According to rev-vdW-DF2, the band of the symmetric Si-C stretch of CH3 bonded to Si (one mode per cell) at the reacting site after the step O-H* + SiMe3Cl → O-SiMe3* + HCl on hydroxyl-terminated monoclinic HfO2(-111) with 2.3 terminal and 2.3 bridged OH per nm² (lateral cell size 1.3 nm²) (remark: the product may have lower forms) has a d_avg of the bonds involved in the stretching mode of 1.882 angstrom.
According to RPBE on rescaled r2SCAN geometries, a free-standing [100] nanowire (d = 0.49 nm) of TaP in I4_1md, tetragonal (wire stoichiometry Ta2P2, 4 atoms in the 1D unit cell, temperature 300 K, axial current flow) (remark: not checked against measurements) has a ballistic conductance for a Fermi level shift of -0.2 eV of 2.03 G₀, a ballistic conductance for a Fermi level shift of -0.1 eV of 1.33 G₀, a ballistic conductance for a Fermi level shift of +0.1 eV of 0.797 G₀ and a ballistic conductance for a Fermi level shift of +0.2 eV of 1.18 G₀.
At the r2SCAN meta-GGA level, antipolar orthorhombic (Pbca) HfO2 with Ce on 12.5% of the cation sites, with the dopants clustered on neighbouring sites (stress-free, Hf28Ce4O64 cell) (remark: not checked against measurements) shows a relative energy with respect to the ferroelectric Pca2_1 phase of -10.0 meV per formula unit.
At the r2SCAN-D4//ωB97X-D3(BJ) level, the gas-phase electron-impact dissociative ionization e + CBr2I2 → CBrI2⁺ + Br + 2e shows a thermochemical reaction threshold ΔE(0 K) of 9.56 eV.
At the rev-vdW-DF2 level, HCl adsorbed on Si-terminated C54-TiSi2(111) precovered with 10.3 Cl per nm² (1.36 nm² cell) (remark: the surface itself rearranges; the layer rearranges into a lower form than its reference; an adsorbed state may be short-lived; the layer has a lower arrangement that the search missed; may include a further rebuilding of the surface) shows a net QTAIM charge on the adsorbate of -0.02 e, a Δφ on adsorption of 0.18 eV and a highest harmonic wavenumber of the adsorbate of 2689 cm-1.
According to PBEsol on r2SCAN geometries, dissolved Fe in NiSi in Pnma (rich limits set by the pure elements or spontaneous vacancies, ignoring other compounds) (remark: the same calculation in r2SCAN missed its lab check; this route is in doubt) has an equilibrium Ea for Ni-vacancy-assisted diffusion from the ground-state site, Ni-rich of 4.74 eV and an activation energy for Ni-vacancy-mediated diffusion at equilibrium under Si-rich conditions, referenced to the most stable site of 3.56 eV.
According to r2SCAN+rVV10//rev-vdW-DF2, the reaction CH3CHCH2* → CH3CHCH* + H* on Si-terminated CoSi2(111) (remark: the same calculation in rev-vdW-DF2 missed its lab check; the saddle has no imaginary mode on a rigid slab) has a forward activation barrier from the adsorbed reactant of 0.74 eV and an Ea,app (from the gas-phase reactant) of -0.22 eV.
At the PBEsol+SOC + Landauer transport level, the Σ5 (001) twist grain boundary in rock-salt TaC (remark: the same calculation in r2SCAN missed its lab check on pure metals' clean boundaries) shows an ASR (area-specific resistance) of 2.14 fΩ m², a mean reflection coefficient for electrons of 66.7 % and a Landauer conductance per unit area of 0.3122 ×10¹⁵ S/m².
According to r2SCAN meta-GGA, an O atom (bonded to 2 In and 1 Zn; 3.11 Å from the defect) at an O vacancy (charge +2; the missing O was bonded to 2 In and 2 Zn; nearest metals In at 2.0 Å, Zn at 2.4 Å, In at 2.7 Å, Zn at 2.8 Å and In at 3.4 Å) in amorphous InGaZnO_x (In/Ga/Zn molar ratio 4/1/1) (remark: not checked against measurements; a learned potential made the glass; includes a lasting rearrangement of the glass; without the cell's charged background, about 0.2 eV higher per unit of positive charge; with the core hole its sign may differ) has an initial-state contribution to the O 1s binding energy shift from the average over O atoms in the defect-free film of 0.54 eV and an O 1s binding energy shift without final-state effects, relative to the same atom in the absence of the defect of 0.33 eV.
According to LAK, Si on Zr's site in a stack of orthorhombic Hf0.5Zr0.5O2 between W(001) electrodes with 6.0 more O per nm² (7-fold O-coordinated site in o-Hf0.5Zr0.5O2, 3.5 Å from the outer electrode plane at interface 1, 7.5×10¹³ cm⁻²) (remark: one site in one model; the defect moves or rebonds away from this site) has a Bader electron transfer from the defect to the electrode of -0.05 and a qB(Si), the net Bader charge of 3.33 e.
At the HSE06 hybrid DFT level, a Sn_Ga center in InGaZnO4 in P2/m, monoclinic (cation-ordered phase, lowest-total-energy configuration at each defect charge) (remark: not checked against measurements) shows a P_min (q = +1, EF at VBM), lowest principal value of the elastic dipole tensor Pij (P > 0 for expansion) of 6.8 eV, a middle eigenvalue of the elastic dipole tensor, charge state +1, EF at the valence band maximum (positive for lattice expansion) of 8.2 eV and an elastic dipole tensor, max. principal value (q = +1, EF at VBM, > 0 for expansion) of 12.7 eV.
According to HISS, oxygen vacancy with incorporated hydrogen near the interface between amorphous HfO2 and the amorphous In3GaZn2O8 beneath it (depth in a-In3GaZn2O8 = 0.5 Å, relative to interface 1) (remark: one site in one model; the passivant doesn't stay bonded at the defect; not checked against measurements) has a hydrogen binding energy (positive when bound, relative to the free atom) for a charge-conserving reaction at q = +1 of 3.87 eV and a binding energy Eb referenced to an isolated H atom, positive for a bound state, for the Fermi level at the conduction band minimum of amorphous In3GaZn2O8 of 2.35 eV.
According to ωB97M-V/C-PCM//B3LYP-D4, the aqueous cleavage of the Sn-O bond of Sn(OH)3-OSn(OH)3 (a cluster model of SnO2) by oxalic acid (3 further explicit waters, etchant at 1 mol/L, a path on which the metal first binds the new group) (remark: this method missed its lab check; includes the metal's uptake of water; the metal may hold too few waters; forms with a further bridge, which can be much lower, were left out) has an IM3 free energy (ΔG) measured from the separate reactants at 25 °C with a new group other than water attached to the metal before bond cleavage of -152.8 kJ/mol and a ΔGPC relative to isolated reactants (T = 25 °C) of -106.3 kJ/mol.
At the PBEsol ΔSCF on HSE06 geometries level, a C atom (bonded to 4 Si at 1.79 to 1.86 Å; 2.7 Å from the defect's centre; 1.6 Å into the 4H-SiC from the interface at the Si face (0001) of 4H-SiC) at interstitial H (charge 0; spin moment 1 μB; 0.6 Å into the amorphous SiO2 from the interface at the Si face (0001) of 4H-SiC) in a stack of SiO2 on the {0001} faces of 4H-SiC (remark: atoms' shifts narrowly missed their lab check; one small model of the interface) shows an initial-state component of the C 1s CLS vs. the same atom in the defect-free cell of 0.68 eV and a final-state contribution to the C 1s core-level shift relative to the same atom without the defect of -0.07 eV.
At the r2SCAN on HSE06 geometries level, a Li_Ga center in wurtzite GaN (charge +1, spin 3/2, about Cs symmetry, nucleus: N with 3 Ga at 1.91 to 1.92 Å and 1 Li at 1.95 Å, 3.35 Å from the atom with the most spin) (remark: a lower, rearranged state exists; the ground state is unsure; in a test radical the isotropic part was over 25% off the all-electron value) shows a ¹⁴N Fermi contact hyperfine constant of 4.42 MHz and a nitrogen-14 anisotropic hyperfine parameter (A∥ − a)/2 of 2.43 MHz.
At the r2SCAN on r2SCAN+rVV10 geometries level, an I atom (in ISi; bonded to Si) of reacted SiI4 (split into ISi (on Ru) and 3 × I (on Ru)) on bare RuAl (110) substrate (surface concentration Γ = 1.00 nm⁻²) (remark: other products may be lower; a charge-transfer final state, so the main line may lie higher) shows a Bader charge of I with the core hole (hole charge included) of 0.00 e and a core-hole-induced increase in the adsorbate's Bader electron count (overestimates CT) of 0.96.
At the ωB97M-V//r2SCAN+rVV10 level, an inhibitor layer of butylamine (bound by BuNH2 + OH* → C4H10N* + H2O) on amorphous SiO2 with a methylated surface, used as a model of SiOCH, having 2.8 Si-CH3 and 1.4 OH per square nanometer (lateral cell area: 1.45 nm²) (remark: r2SCAN+rVV10 missed its lab check on layers' densities and losses; another form might fill its gaps; one patch of a glass that a learned potential made; the slab may have a lower form; this layer may not form) shows a coverage-dependent reaction energy per added molecule (0 to 0.7 molecules per nm²) of -0.01 eV and a coverage-dependent reaction energy per added molecule (0.7 to 1.4 molecules per nm²) of 1.10 eV.
At the ωB97M-V//ωB97X-D3(BJ) level, the gas-phase dissociation TaCl5(py)⁺ → TaCl5 + pyridine⁺ (py: pyridine) (remark: not checked against measurements) shows a dissociation energy at 0 K of 0.96 eV.
At the r2SCAN meta-GGA level, P substituting for Co at the coincidence interface of Si-terminated CoSi2(111) with N-terminated WC-type TaN(0001) (one solute atom per 0.86 nm², with TaN strained -2.2% and -2.2% to fit a 7:12 surface-cell match at 10.9° rotation) (remark: not checked against measurements; an idealized interface, with no sites tried inside the TaN; a lower structure may exist; the clean interface may be only metastable; the conductor would break within itself first; the fracture surfaces are metastable) shows an EFS^seg, bulk CoSi2 substitutional site to CoSi2 fracture surface (negative if bound) of -1.52 eV.
According to optB88-vdW//rev-vdW-DF2, the reaction CH3NH2* → CH3* + NH2* on Si-terminated HfSi(210) (axes b < c < a) (remark: not checked against measurements) has a reaction energy with each species adsorbed separately of 0.14 eV.
According to LAK + Boltzmann transport with a constant relaxation time, Hf2Ni3Si4 in Cmce (r2SCAN structure, axes a < c < b) (remark: the same calculation in r2SCAN missed its lab check on Hall coefficients for a constant mean free path; a component's sign depends on the scattering that is assumed; so anisotropic that a polycrystal's value can lie far from the mean) has an ordinary low-field Hall coefficient RH for B ∥ a at 295 K (negative for electrons) of 14.8 ×10⁻¹⁰ m³/C, an ordinary Hall effect (OHE) coefficient in a weak b-axis magnetic field at 295 K (negative for electrons) of 3.20 ×10⁻¹⁰ m³/C, a low-field ordinary Hall coefficient RH at 295 K for B ∥ c of 1.46 ×10⁻¹⁰ m³/C and a direction-averaged ordinary low-field Hall coefficient RH at 295 K (negative for electrons) of 6.47 ×10⁻¹⁰ m³/C.
At the harmonic transition-state theory on rev-vdW-DF2 level, the dissociation of adsorbed PF into adsorbed F and P on Al/Rh-terminated RhAl(110) (remark: this method missed its lab check on barriers; the path may rise further; only an estimate, as no saddle converged) shows a log10 of the rate constant of the forward reaction in s⁻¹ at 200 °C of 10.2, a log10 of the rate constant of the forward reaction in s⁻¹ at 300 °C of 10.6, a log10 of the rate constant of the forward reaction in s⁻¹ at 400 °C of 10.9 and a log10 of the reverse rate constant in s⁻¹ at 300 °C, per site at unit coverages of 9.3.
According to LDA on r2SCAN+rVV10 geometries, an unsupported 2-cation-layer (010) slab cleaved from ferroelectric o-Hf0.5Zr0.5O2 (Pca21) ([001] polar axis, Hf and Zr on alternating atomic planes, pristine surfaces) (remark: not checked against measurements) has an E_rel of the parent crystal (reference: bulk monoclinic P21/c) of 43.3 meV per cation.
According to r2SCAN meta-GGA, the (B_Si + B_Si) complex in 4H-SiC in P6_3mc, hexagonal (ground-state structure at each charge state q) (remark: the pair may not be bound; not checked against measurements) has a (−2/−1) level relative to the valence band maximum of 0.85 eV, a pressure coefficient of the (-1/-2) transition level relative to the valence band maximum of -11 meV/GPa and a ∂(E_CBM − ε(-1/-2))/∂P of 13 meV/GPa.